AlPt5Zr(711) surface [C2/m, #12] by r2SCAN meta-GGA => E_surf 1.85 J m⁻²